We ran r²SCAN on the (1 1 0) surface plane of TiRu2Cu (P4/mmm) (6.5-Å-thick slab) and found that its work function φ is 4.8 eV.

We ran r²SCAN on Mo2GaC MAX phase (P63/mmc) (-0.75% biaxial strain in the (0001) plane, indexed on the ordered cell) and found that its N(E) within ~0.4 eV of EF is 0.542 states/eV per atom.

When the (11-20) surface plane of In2GaSbAs2 (P3m1) (4.4-Å-thick slab) is calculated with PBE+D3(BJ), the conduction band minimum below the vacuum level is 3.7 eV.

We ran PBEsol on Sr2SnPbO6 (Fm-3m) and found that its volume is 14 A^3/atom.

We ran PBEsol on TaNbSi2C4 (P3m1) and found that its a is 3.187 Å and its unit-cell parameter c is 11.05 Å.

We ran PBEsol on the (11-20) surface plane of MnFe3 (P-6m2) (7.3-Å-thick slab) (remark: doubtful) and found that its surface energy per unit area is 4.1 J m⁻².

We ran PET-OMat-S (machine-learned potential) on Cu3RhCo2Al6 (Cmmm) and found that its volume is 13 A^3/atom.

When Sn2Si6Ge5C3 (C2) is calculated with MACE-MPA-0 (machine-learned potential) (remark: doubtful: it relaxed to a cell whose proportions differ from the given one's by over 8%), the formation energy from the elements is 0.3 eV per atom.

We ran r2SCAN+rVV10 on the (0 0 1) surface plane of W2MoSi6 (C222) (6.6-Å-thick slab) (remark: doubtful: it includes the strain energy of another functional's geometry) and found that its surface energy per unit area is 2.4 J m⁻².

When the (10-10) surface plane of TiMoN2 (P-3m1) (9.7-Å-thick slab) is calculated with LDA, the avg. NN distance rNN is 2.064 Å, the distance between the top and bottom atomic planes of the slab is 8.524 Å and the shortest interatomic distance is 1.959 Å.

We ran LDA on an isolated sheet of ZrSn2PtSe8 (P2/m) (layer count 2) and found that its computed energy gap is 0.3 eV.

When ordered NiGe0.5Si0.5 (P21) is calculated with r²SCAN, the volume is 12 A^3/atom.

When Ca-site In in Pd5CaSe (P4/mmm) (1 out of 4) is calculated with PBEsol, the N(E) within ~0.4 eV of EF is 0.360 states/eV per atom.

When In4AlGaP4As2 (Cm) is calculated with revPBE+D3(BJ), the hole eff. mass (directional harmonic avg.) is 0.139 mₑ.

When a neutral Ge-on-Si antisite defect in ordered Si0.5Ge0.5 (P63/mmc) (32-site supercell, μ_Ge at the Ge-rich limit) is calculated with r²SCAN (remark: doubtful: it includes the strain energy of another functional's geometry), the defect formation enthalpy ΔHf is 0.1 eV.

When the (10-10) surface plane of wurtzite GaAs (6.9-Å-thick slab) is calculated with HSE06@PBE, the VBM depth below vacuum is 5.3 eV. As measured, GaAs (F-43m) has an ionisation energy of 5.4 eV.